DFT results

formula & space group & system & functional & volume [Å³ per atom] \\
\hline
Zr2Al3 & Fdd2 & -2% biaxial strain in the (001) plane & PET-MAD-S 1.6 (machine-learned potential) & 18 \\